{"compound": "zinc-blende SiGe", "system": "interstitial F neighboring interstitial O, ordered phase of the alloy, net charge -1, Cs point symmetry", "method": "HSE06 at r2SCAN's lattice", "remark": "the defect has a further local mode, which wasn't calculated", "bond length O-Si (at the defect, 64-site cell, one k-point) [Å]": 1.627, "bond length F-Si (at the defect, 64-site cell, one k-point) [Å]": 1.778}
{"compound": "bare C54-TiSi2(001)", "system": "O atom (bonded to Si and Ti of the surface) of reacted O2 (split into 2 × O (on Si and Ti)), coverage 0.64 per nm²", "method": "r2SCAN+rVV10", "remark": "the thin slab distorts; the surface is metastable, as it has a lower form; other products may be lower", "bond length O-Si (to the surface) [Å]": 1.67, "bond length O-Ti (to the surface) [Å]": 1.83, "height above the adsorbate-free surface's top heavy atom [Å]": 1.2}
{"compound": "(101) surface of α-cristobalite SiO2 with a single-silanol density of 4.9 nm⁻²", "system": "surface O atom (bonded to Si, and to B of the adsorbate; 0.3 Å below the adsorbate-free surface's top heavy atom) beside the adsorbed product of the step B-O-H* + Hf(NMe2)4 → B-O-Hf(NMe2)3* + HNMe2 (earlier: BCl3 binds at O-H and loses Cl as HCl, then H2O replaces the grafted group's Cl with OH, releasing HCl (twice)), coverage 0.61 × 10¹⁴ cm⁻²", "method": "r2SCAN+rVV10", "remark": "the product may have lower forms", "bond length O-Si [Å]": 1.62, "bond length O-B (to the adsorbate) [Å]": 1.37}
{"compound": "β-Si3N4", "system": "Hf dopant on a Si site neighboring interstitial O, net charge -2, C1 with pseudo-Cs symmetry", "method": "r²SCAN", "bond length O-Si (at the defect) [Å]": 1.623, "net spin moment [μB]": 0}
{"compound": "OH-terminated 4H-SiC(0001) (one OH per surface Si atom)", "system": "surface O atom (bonded to Si, and to Hf of the adsorbate; level with the adsorbate-free surface's top heavy atom) beside the adsorbed product of the step O-H* + HfCl4 → O-HfCl3* + HCl, coverage 1.02 × 10¹⁴ cm⁻²", "method": "r2SCAN+rVV10", "remark": "an idealized termination; the product may have lower forms", "bond length O-Si [Å]": 1.62, "bond length O-Hf (to the adsorbate) [Å]": 1.97}
{"compound": "(2×1)-reconstructed Si(100) surface with one Si–OH and one Si–H per dimer, all Si–OH on the same side of the row", "system": "surface O atom (bonded to Si, and to Hf of the adsorbate; level with the adsorbate-free surface's top heavy atom; one of 2 alike) beside the adsorbed product of the step O-H* + O-HfCl3* → (O)2HfCl2* + HCl (earlier: HfCl4 binds at O-H and loses Cl as HCl), coverage 0.85 × 10¹⁴ cm⁻²", "method": "r2SCAN+rVV10", "remark": "the product may have lower forms", "bond length O-Si [Å]": 1.67, "bond length O-Hf (to the adsorbate) [Å]": 1.92}